With r2SCAN+rVV10, we obtain for C$_{5}$H$_{7}$N$_{3}$O$_{2}$S (No. 14) a formation enthalpy of -0.09 eV per atom.